Simulation summary

Calculations on amorphous Si2N2O with one added Ge atom (charge 0, mean over cells' lowest sites) with DFT (r2SCAN) (remark: a learned potential made the glass; the guest binds to a flaw of the glass in some cells) yield a q_Bader(Ge) of 0.74 e and a total spin moment M_tot of 0.0 μ_B.